Relaxed structures from a DFT study of a free-standing (112) film of 8 cation layers cut from tetragonal (P42/nmc) Hf0.5Zr0.5O2; indexed on a 3.6 × 3.6 × 5.2 Å cell, Hf and Zr in alternate planes, with 3 × (O replaced by 2 F) on each face per 37 Å² cell

They can include metastable forms, forms that only their symmetry keeps from distorting, and reference structures, such as a clean host or a free molecule. Many lattices were held, and may come from another functional. Learned potentials proposed many of the starting structures, and made any amorphous part.

A film (12 F, 8 Hf, 26 O and 8 Zr atoms), relaxed in r2SCAN+rVV10:
54
Lattice="5.0625 0 0 0 7.2434 0 0 0 30.7" pbc="T T F"
F 2.574 4.162 7.016
F 2.4 0.138 7.152
F 1.437 2.235 8.537
F 4.648 4.602 8.733
F 4.616 7.022 8.706
Hf 2.707 3.904 8.862
Zr 2.618 0.482 8.986
O 3.754 2.202 9.329
O 1.991 5.752 9.458
Zr 0.107 5.843 10.441
F 1.34 3.586 10.58
O 1.276 0.677 10.771
O 3.844 0.133 10.992
Hf 4.81 2.113 11.03
O 3.894 4.222 11.072
O 1.017 5.682 12.299
O 3.402 2.109 12.458
Hf 2.357 0.348 12.575
Zr 2.495 4.054 12.697
O 0.947 2.466 12.782
O 3.395 5.935 13.107
O 1.176 0.266 14.272
O 3.778 3.833 14.305
Hf 4.977 5.883 14.345
O 3.769 0.652 14.635
Zr 0.021 2.237 14.609
O 1.287 4.327 14.621
O 1.374 2.16 16.147
O 4.088 5.624 16.146
Hf 2.602 4.179 16.231
Zr 2.672 0.563 16.363
O 3.898 2.604 16.512
O 1.601 6.089 16.568
O 4.257 0.448 17.599
O 1.407 3.97 17.944
Zr 0.207 5.975 18.064
Hf 0.053 2.309 18.188
O 1.52 0.716 18.42
O 3.977 4.364 18.424
O 3.698 2.096 19.704
Zr 2.533 4.089 19.848
F 3.895 6.562 19.789
O 1.318 5.824 19.974
O 1.161 2.593 20.11
Hf 2.268 0.672 20.33
O 3.923 4.288 21.303
O 0.552 0.601 21.487
Zr 4.907 2.529 21.823
Hf 5.015 5.937 21.809
F 2.925 1.876 22.038
F 1.256 4.257 22.01
F 3.056 6.684 21.968
F 0.094 2.488 23.684
F 0.101 5.982 23.675

A film (12 F, 8 Hf, 26 O and 8 Zr atoms), relaxed in r2SCAN+rVV10:
54
Lattice="5.0625 0 0 0 7.2434 0 0 0 31.5" pbc="T T F"
F 2.655 3.938 6.98
F 2.756 7.218 7.216
F 1.608 1.981 8.459
Hf 2.731 3.727 8.834
F 4.821 6.921 8.837
F 4.631 4.487 8.889
Zr 2.805 0.311 9.068
O 2.103 5.593 9.431
O 3.805 2.118 9.57
F 1.339 3.41 10.444
Zr 0.293 5.676 10.567
O 1.406 0.565 10.855
O 3.971 7.185 11.104
Hf 4.954 1.98 11.212
O 4.121 4.091 11.446
O 1.519 5.506 12.168
Hf 2.477 0.158 12.632
O 1.25 2.49 12.835
O 3.755 1.848 12.863
Zr 2.76 4.025 12.997
O 3.616 5.959 13.542
O 1.104 0.177 14.118
Zr 0.201 2.171 14.598
O 3.839 3.707 14.786
O 1.314 4.391 14.784
Hf 5.005 5.956 15.012
O 4.076 0.669 15.422
O 1.545 2.112 16.078
Hf 2.476 4.068 16.488
O 3.845 5.634 16.718
O 1.307 6.32 16.714
Zr 2.733 0.609 16.904
O 3.639 2.604 17.383
O 1.088 4.067 17.959
Zr 0.232 6.002 18.505
O 1.227 0.934 18.639
O 3.784 0.291 18.665
Hf 5.012 2.625 18.869
O 4.054 4.52 19.332
O 1.592 5.936 20.057
Hf 2.428 0.803 20.289
O 1.445 2.842 20.397
O 3.943 2.218 20.646
Zr 2.829 4.351 20.934
F 3.875 6.615 21.057
O 1.28 0.665 21.931
O 4.64 4.434 22.07
Zr 0.28 2.473 22.433
F 2.106 5.54 22.612
F 2.297 3.105 22.663
Hf 0.206 6.301 22.666
F 4.146 0.804 23.04
F 0.233 2.808 24.285
F 0.132 6.091 24.52

A film (12 F, 8 Hf, 26 O and 8 Zr atoms), relaxed in r2SCAN+rVV10:
54
Lattice="5.0625 0 0 0 7.2434 0 0 0 30.6" pbc="T T F"
F 2.094 3.798 7.002
F 2.649 0.401 7.075
F 1.237 1.957 8.737
F 4.327 4.719 8.717
F 4.736 7.13 8.715
Hf 2.457 3.84 8.84
Zr 2.732 0.411 8.955
O 1.923 5.786 9.198
O 3.614 2.272 9.454
O 1.067 3.739 10.409
Zr 0.238 5.779 10.405
O 1.375 0.442 10.81
Hf 0.046 1.994 10.777
O 3.896 0.065 10.989
F 3.546 4.566 11.007
O 3.757 2.295 12.312
O 0.793 5.348 12.364
Hf 2.552 0.544 12.584
O 1.239 2.367 12.624
Zr 2.435 4.094 12.744
O 3.245 5.998 13.262
O 0.769 0.259 13.806
Zr 5.019 2.209 14.263
Hf 5.009 5.759 14.348
O 3.742 3.877 14.42
O 3.28 1.067 14.512
O 1.233 4.108 14.583
O 0.704 1.759 16.069
O 3.784 5.951 16.056
Hf 2.524 4.341 16.237
O 1.236 6.188 16.239
Zr 2.47 0.602 16.325
O 3.278 2.531 16.724
O 0.862 4.049 17.397
O 3.777 0.394 17.939
Hf 4.92 2.372 17.952
Zr 0.038 5.947 18.023
O 1.239 0.77 18.294
O 3.601 4.455 18.278
O 1.446 5.763 19.58
F 1.156 2.989 19.652
Hf 2.632 0.492 19.781
O 3.767 2.253 19.846
O 3.977 6.236 20.031
Zr 2.859 4.324 20.203
O 1.171 0.695 21.163
O 4.573 4.262 21.408
Zr 0.089 2.347 21.733
Hf 0.218 6.184 21.685
F 3.814 0.642 21.855
F 2.078 3.066 21.857
F 2.144 5.518 21.944
F 4.982 6.213 23.542
F 4.985 2.338 23.598

A film (12 F, 8 Hf, 26 O and 8 Zr atoms), relaxed in r2SCAN+rVV10:
54
Lattice="5.0625 0 0 0 7.2434 0 0 0 30.4" pbc="T T F"
F 2.616 0.439 7.004
F 2.166 3.94 6.977
F 4.75 7.166 8.602
F 1.282 2.097 8.668
F 4.42 4.734 8.664
Hf 2.513 3.905 8.819
Zr 2.747 0.503 8.879
O 1.989 5.85 9.194
O 3.677 2.322 9.362
Zr 0.245 5.87 10.314
O 1.183 3.795 10.493
O 1.389 0.57 10.713
Hf 0.016 2.079 10.787
O 3.92 0.121 10.879
F 3.67 4.5 10.938
O 3.657 2.26 12.267
O 0.82 5.63 12.276
Hf 2.523 0.521 12.498
Zr 2.308 4.136 12.597
O 1.128 2.356 12.652
O 3.274 5.954 13.031
O 1.128 0.298 14.051
O 3.571 3.83 14.243
Zr 4.939 2.32 14.34
Hf 4.936 5.935 14.254
O 3.676 0.704 14.424
O 1.092 4.249 14.446
O 1.148 2.076 15.977
O 3.623 5.771 15.957
Zr 2.408 0.459 16.062
Hf 2.407 4.086 16.147
O 1.039 6.194 16.156
O 3.663 2.481 16.348
O 0.75 4.07 17.373
O 3.662 0.422 17.747
Zr 4.842 5.886 17.805
Hf 5.057 2.261 17.904
O 1.13 0.521 18.133
O 3.361 4.387 18.127
O 1.394 2.657 19.525
F 1.149 5.526 19.462
Hf 2.552 0.697 19.612
O 3.926 2.205 19.69
O 3.724 6.227 19.906
Zr 2.783 4.15 20.089
O 1.158 0.456 21.043
O 4.53 4.171 21.206
Zr 0.224 2.275 21.524
Hf 5.054 6.116 21.579
F 3.825 0.678 21.736
F 1.899 5.287 21.736
F 2.229 2.855 21.801
F 0.093 2.34 23.399
F 4.717 6.077 23.423

A film (12 F, 8 Hf, 26 O and 8 Zr atoms), relaxed in r2SCAN+rVV10:
54
Lattice="5.0625 0 0 0 7.2434 0 0 0 30.5" pbc="T T F"
F 2.57 0.282 6.982
F 2.566 4.079 6.993
F 0.339 0.919 8.63
F 0.46 3.359 8.692
F 3.732 5.782 8.668
Zr 2.312 0.264 8.843
Hf 2.419 4.097 8.86
O 3.027 2.19 9.159
O 1.345 5.747 9.405
Hf 4.739 2.126 10.334
O 3.628 0.22 10.547
O 3.786 4.202 10.683
Zr 4.97 5.943 10.819
F 1.324 3.444 10.862
O 1.096 0.688 10.977
O 3.981 2.092 12.244
O 1.241 5.598 12.32
Hf 2.54 0.537 12.465
Zr 2.66 4.065 12.612
O 3.788 6.066 12.699
O 1.651 2.36 13.086
O 1.357 0.197 14.131
O 4.103 3.965 14.055
Zr 0.076 2.243 14.355
Hf 0.066 5.855 14.364
O 3.897 0.607 14.479
O 1.515 4.374 14.548
Zr 2.549 0.481 16.021
O 3.74 5.725 16.02
O 1.233 2.063 16.101
O 3.762 2.517 16.273
Hf 2.453 4.095 16.324
O 1.143 6.24 16.297
O 0.806 4.093 17.479
O 3.626 0.455 17.799
Zr 4.899 5.943 17.9
Hf 5.053 2.291 17.987
O 3.469 4.322 18.242
O 1.036 0.523 18.319
F 1.211 5.534 19.549
O 1.42 2.664 19.602
Hf 2.545 0.692 19.691
O 3.947 2.182 19.794
O 3.766 6.244 19.973
Zr 2.819 4.144 20.191
O 1.211 0.461 21.174
O 4.571 4.176 21.282
Zr 0.246 2.269 21.614
Hf 0.029 6.121 21.672
F 1.944 5.293 21.824
F 3.875 0.663 21.858
F 2.257 2.859 21.888
F 0.097 2.393 23.483
F 4.781 6.049 23.518
